Calculated properties

At the rev-vdW-DF2 level, SnSTe (space group C2/m, no. 12) (-0.8% biaxial strain parallel to (100)) shows a density of electronic states g(E) within roughly 0.2 eV on either side of the Fermi level of 0.240 states/eV per atom, an E(ε) − E(0) of 0.861 meV/atom and an average in-plane normal stress (+ tensile, − compressive) of -0.668 GPa.